Calculated properties

We ran HSE06 on r2SCAN geometries on an extra Li atom in amorphous Al2SiO5 (Fermi level at mid-gap) (remark: not checked against measurements; a learned potential made the glass) and found that its charge state with the lowest formation energy is 1 e.
When decomposition of adsorbed Al(CH3)2F to adsorbed Al(CH3)F and adsorbed CH3 on Al/Ni-terminated NiAl(110) is calculated with r2SCAN+rVV10//rev-vdW-DF2 (remark: this method puts whole depositions too far uphill), the ΔrE for separately adsorbed species is -0.14 eV.
When In9Pt13 (C2/m) (r2SCAN-relaxed structure, b < c < a) is calculated with GGA-PBEsol, the product of bulk resistivity and electron mean free path ρ0λ (constant λ, conductivity averaged over directions) is 22.1 ×10⁻¹⁶ Ω m².
When N on O's site next to a vacancy of O in α-Al2O3 (R-3c) (in the lowest form on its migration path) is calculated with HSE (remark: a rival form or path lies close; not checked against measurements), the V_rel (q = +1, EF = VBM) is 4.8 Å3 and the relaxation volume ΔV_rel of the +1 charge state, Fermi energy at the conduction band edge is 13.0 Å3.
We ran transition-state theory on ωB97M-V//r2SCAN+rVV10 on the reaction [C8H11O2Si]* + Ru(tmm)(CO)3 → [C8H11O2Si]Ru(tmm)(CO)2* + CO (Ru(tmm)(CO)3 = tricarbonyl(trimethylenemethane)ruthenium) at a full inhibitor layer of trimethoxy(phenyl)silane (bound by SiPh(OMe)3 + H* → SiC8H11O2* + CH4O; 2.1 per nm²) on a-SiO2 slab with 4.1 surface OH per nm² (A = 1.45 nm², P = 10 Pa) (remark: not checked against measurements; an unconfirmed saddle; one patch of a glass that a learned potential made; the slab has a lower form; with estimated vibrations) and found that its Arrhenius activation energy of the surface reaction starting from the adsorbed state at 250 °C is 1.61 eV, its log10(k/s⁻¹) from the adsorbed state at 250 °C is -3.6, its log10 of the reverse rate constant in s⁻¹ at 250 °C is 9.4 and its log10 of the reaction probability at 250 °C is -15.2.
We ran HISS + transition-state theory with a kT/h prefactor on vacant O site near the boundary between non-crystalline ZrO2 and non-crystalline Al2O3 (0.6 Å into the amorphous ZrO2 from interface 1, total charge +1, reaction: H in the O vacancy → the vacancy + H on a nearby anion) (remark: one path at one site in one model; not checked against measurements) and found that its decadic logarithm of the forward rate constant in 1/s, corrected for zero-point energy, at 125 °C is -21.1, its decadic logarithm of the forward rate constant in 1/s, corrected for zero-point energy, at 400 °C is -7.0, its log10 of the ZPE-corrected reverse rate constant in s⁻¹ at 125 °C is 7.0 and its log10 of the ZPE-corrected reverse rate constant in s⁻¹ at 400 °C is 9.7.
We ran transition-state theory with Eckart tunneling on ωB97M-V//ωB97X-D3(BJ) on the gas-phase abstraction Ru(EtCp)2 + CH3 → Ru(cyclo[C(CH2CH2)CHCHCHCH])(EtCp) + CH4 (remark: not checked against measurements) and found that its log10 of the reaction efficiency k/k_coll at 100 °C in the high-pressure limit is -10.6, its log10 of the reaction efficiency k/k_coll at 200 °C in the high-pressure limit is -9.4, its log10 of the reaction efficiency k/k_coll at 300 °C in the high-pressure limit is -8.5 and its log10 of the reaction efficiency k/k_coll at 400 °C in the high-pressure limit is -7.9.
We ran scalar-relativistic r2SCAN on an isolated Ga⁰–Mo⁰ atom pair (lowest electronic state identified) and found that its E(HOMO) at a distance of 2.2 Å is -3.83 eV and its E(HOMO) at a distance of 2.4 Å is -3.57 eV.